alpha-quartz SiO2 (P3221), N on O's site next to interstitial Li, net spin 1 μB at charge -1 and 0 μB at charge -2, in a metastable form at charge -1
functional: r2SCAN
remark: one charge is never the lowest (negative U); the pair isn't bound at some charges; one vibration describes it poorly; such values missed their lab check
HR factor, q = -1, starting at the q = -2 geometry: 32
effective phonon energy ħΩ in charge state -1, along the -1/-2 configuration coordinate: 62 meV
effective phonon energy ħΩ in charge state -2, along the -1/-2 configuration coordinate: 38 meV
emission linewidth at 0 K for hole capture by the -2 charge state: 0.59 eV

zinc-blende gallium(III) arsenide, O–H defect pair (O_As–Hᵢ), N↑ − N↓ equivalent to 0 μB at q = +2 and 1 μB at q = +1
functional: r2SCAN
remark: one charge is never the lowest (negative U); one vibration describes it poorly; such values missed their lab check
HR factor, q = +2, starting at the q = +1 geometry: 21
effective phonon energy ħΩ in charge state +2, along the +2/+1 configuration coordinate: 22 meV
HR factor, q = +1, starting at the q = +2 geometry: 21
effective phonon energy ħΩ in charge state +1, along the +2/+1 configuration coordinate: 24 meV
luminescence band width at 0 K for capture of an electron by the defect with charge +2: 0.11 eV

β-trisilicon tetranitride, vacancy–H defect pair (V_N–Hᵢ), 3-fold Si-coordinated N site, mean distance 1.74 Å, total magnetic moment 0 μB for q = 0 and 1 μB for q = -1, metastable configuration for q = 0
functional: HSE06
remark: one charge is never the lowest (negative U); one vibration describes it poorly; such values missed their lab check
HR factor, q = 0, starting at the q = -1 geometry: 29
effective phonon energy ħΩ in charge state 0, along the 0/-1 configuration coordinate: 47 meV
HR factor, q = -1, starting at the q = 0 geometry: 30
effective phonon energy ħΩ in charge state -1, along the 0/-1 configuration coordinate: 42 meV
emission linewidth at 0 K for hole capture by the -1 charge state: 0.54 eV